Calculated properties

| Crystal | System | Method | Length of the reacting Ru–C bond in the first reactant [Å] | MBO of the reacting Ru–C bond in reactant 1 | Atomic charge of Ru in the first reactant from Hirshfeld population analysis [e] | H–O bond length (reacting bond, second reactant) [Å] | Mayer bond order in reactant 2 of the H–O bond involved in the reaction |
|---|---|---|---|---|---|---|---|
| the gas-phase protolysis Ru(CH2CHCH2)2(cod) + CH3OH → Ru(CH2CHCH2)(CH3O)(cod) + CH3CHCH2 | cod: 1,5-cyclooctadiene | ωB97X-D3(BJ) | 2.17 | 1.85 | 0.40 | 0.96 | 0.98 |